First-principles data

1. Li2HPO3·H2O in P21/c, No. 14, Cl substituting for O, defect on 4e at 0.26, 0.14, 0.25, at the chemical potentials of the phases the host would decompose to: r2SCAN+rVV10 with HSE06 band edges formation energy with Fermi level in mid gap 0.59 eV
2. Ag2HgGeTe2S2 in C2, (100) surface, ending in Ag over Te, from the bulk band edges: r2SCAN+rVV10 ionization energy 4.98 eV